First-principles data

zincblende SiGe, Fe_{Si}, an ordered alloy, charge -1, spin 5/2, about Td symmetry, nucleus: Ge with 3 Si at 2.39 Å and 1 Fe at 2.43 Å, 2.43 Å from the atom with the most spin, mean of 4 alike
functional: r2SCAN on HSE06 geometries
remark: the ground state is unsure
net spin on the atom (in its Voronoi cell): 0.107 electrons

bare m-HfO2(001) surface, Hf atom (bonded to 4 Cl, and to 2 O of the surface) of intact adsorbed HfCl4, coverage 0.95 × 10¹⁴ cm⁻²
functional: HSE06 ΔSCF on r2SCAN+rVV10 geometries
remark: not checked against measurements; the surface is metastable, as it has a lower form; partly dissociated, with a bond stretched by over 18%; a bond of the surface opens; less sure for a transition metal in a compound
core-level Hf 4f7/2 binding-energy shift (relative to Hf bonded to 4 Cl in gaseous HfCl4): -1.86 eV